{"formula": "Sn2CuAu", "sg": "Pmma, orthorhombic", "case": "-3% uniaxial strain along [010]", "xc": "PBE", "longest distance from Au to its first shell of neighbours [Å]": 2.960, "mean transverse strain [%]": 1.113}